DFT results

| compound | space group | functional | result |
|---|---|---|---|
| Ti12Nb6Ir | R-3 | r2SCAN | average Bader charge of Ti 0.67 e; average Bader charge of Nb -0.93 e; average Bader charge of Ir -2.42 e |
| MnFeIrAl | F-43m | r2SCAN | magnetization M 0.00 Bohr magnetons per atom |